Formula	Symmetry	System	Functional	Theoretical band gap [eV]	experiment
CuAl<sub>7</sub>	Cmmm, orthorhombic	-	HISS	0.00	-
cristobalite-type boron arsenate	-	(110) biaxial strain, ε = +2.4%	evGW0@r2SCAN	8.31	-
ordered CdNSe<sub>0.5</sub>S<sub>2.5</sub>	P1, triclinic	-	r2SCAN+D3(BJ)	0.00	-
ordered MgSe<sub>0.75</sub>S<sub>0.25</sub>	Pm-3m, cubic	-	PBEsol+D3(BJ)	1.90	-
trigonal elemental selenium	-	(10-10) biaxial strain, ε = -2%	HSE06+D3(BJ)	1.73	unstrained Se (grey (trigonal), P3121): band gap = 1.8 eV
ordered Cs<sub>0.25</sub>K<sub>0.75</sub>Cl	Cmmm, orthorhombic	(010) biaxial strain, ε = +4.5%	HSE	5.96	-
ordered AlSb<sub>0.75</sub>As<sub>0.25</sub>	R-3m, rhombohedral	under 6 GPa pressure	HSE	0.00	-
orthorhombic lanthanum yttriate	Pnma, orthorhombic	-	HSE	6.30	-